First-principles data

transition-state theory on ωB97M-V//r2SCAN+rVV10 predicts that MoO2Cl2 adsorbed on a full inhibitor layer of aniline (bound by aniline + NH2* → C6H6N* + NH3; 3.8 per nm²), less one molecule per cell, on aminated (001) facet of monoclinic HfO2 with bridge sites occupied by NH2 at 3.8 groups/nm² and OH at 3.8 groups/nm² (1.06 nm² supercell, gas pressure 10 Pa) (remark: not checked against measurements; the slab has a lower form; with estimated vibrations) has a log10 of the equilibrium fractional coverage by the intact molecule, ignoring reactions (400 °C) of -1.6.

transition-state theory on rev-vdW-DF2//r2SCAN+rVV10 predicts that the reaction MoCl5 → MoCl4* + Cl* at a full inhibitor layer of diethyl disulfide (bound by Et2S2 → 2 C2H5S*; 2.8 per nm²) on bare TiN(100) (1.78 nm² cell, gas at 10 Pa) (remark: not checked against measurements; from a constrained structure, not a true saddle; other bonds change too; the top may be a constrained point on the way into the layer; with estimated vibrations) has a log10 of the reverse rate constant in s⁻¹ (400 °C) of 7.3.